{"formula": "AuAlTe2", "sg": "P3m1", "case": "(11-20) surface, 6.6 Å film", "xc": "PBEsol", "surface energy [J/m²]": 0.11}
{"formula": "(010) B3AlP2As2 surface", "sg": "Cm", "case": "8.5 Å film", "xc": "PBEsol", "surface energy [J/m²]": 1.02}
{"formula": "(100) Sc3In2AlN6 surface", "sg": "C2/m", "case": "4.8 Å film", "xc": "PBEsol", "surface energy [J/m²]": 2.18}
{"formula": "(010) Y3Ru surface", "sg": "Pnma", "case": "9.1 Å film", "xc": "PET-OMat-S (machine-learned potential)", "surface energy [J/m²]": 0.76}
{"formula": "(010) IrMoO5 surface", "sg": "Amm2", "case": "7.9 Å film", "xc": "PET-MAD-S 1.6 (machine-learned potential)", "surface energy [J/m²]": 0.68}
{"formula": "(001) clinopyroxene MgGeO3 surface", "sg": "C2/c", "case": "5.1 Å film", "xc": "PBEsol", "surface energy [J/m²]": 1.17}
{"formula": "(010) VW surface", "sg": "Cmmm", "case": "4.4 Å film", "xc": "PBE", "remark": "doubtful: it includes the strain energy of another functional's geometry", "surface energy [J/m²]": 2.95}
{"formula": "(100) Hf4AgIn surface", "sg": "C2/m", "case": "17.5 Å film", "xc": "PET-OMAD-S (machine-learned potential)", "surface energy [J/m²]": 2.43}